At the rev-vdW-DF2 level, Sr2N (R-3m) shows a volume of 28.9 Å³ per atom.

At the GGA-PBE level, NdCrB2S (P3m1) (remark: 4f moments left out) shows a magnetic moment per atom of 0.00 μB/atom.

According to r²SCAN, Ti3Fe3Ge2Si (P-62m) has a shear elastic modulus of 90 GPa and an E-modulus of 224 GPa.

At the r²SCAN+rVV10 level, CoO2 (Pnma) shows a ΔEf of -1.16 eV/atom.

At the r²SCAN+U level, K2MnIrO6 (Fm-3m) shows a maximum local magnetic moment of 3.07 μB, a magnitude of the spin polarisation of the Fermi-level density of states of 34 % and an energy of the lowest non-ferromagnetic order relative to the ferromagnetic state of 26.9 meV per magnetic atom.

At the HSE level, MgBe2O3 (Pbcn) shows a calculated smallest valence-to-conduction band separation at the same k-point of 6.96 eV.

According to HSE, Ni3UO6 (C2/m) has a calculated band gap of 2.67 eV.

At the r²SCAN level, Cs2Cd3Nb2S9 (P1) shows a volume of 32.2 Å³ per atom.

According to r²SCAN, Ti4Co3Cu (Im-3m) has a volume of 13.6 Å³ per atom.

At the GGA-PBE level, RbGdTiO4 (P4/nmm) shows a volume of 14.7 Å³ per atom.

At the r²SCAN level, K3CuTe2 (R32) shows a magnetic moment per atom of 0.00 μB/atom.

At the HSE level, AcSCl (Pca2_1) shows a calculated band gap of 4.29 eV.